{"formula": "gas-phase reaction IrF5 + SiH4 → IrHF4 + SiH3F", "xc": "PBE0-D3(BJ)", "remark": "not checked against measurements; the reactants first form a complex; oxidative addition wasn't searched", "apparent enthalpy barrier of the single step at 298 K, relative to infinitely separated reactants [kJ/mol]": -104.7, "entropy of activation at 298 K and 1 bar (elementary step, from separated reactants) [J/(mol K)]": -161}
{"formula": "oxidative addition step Ir(acac)(CO)2 (g) + HI (g) → IrH(acac)I(CO)2 (g)", "case": "acac: acetylacetonate", "xc": "r2SCAN-D4//ωB97X-D3(BJ)", "remark": "the same calculation in ωB97M-V missed its lab check on activation energies", "singlet TS enthalpy relative to isolated reactants (T = 298 K) [kJ/mol]": 4.9}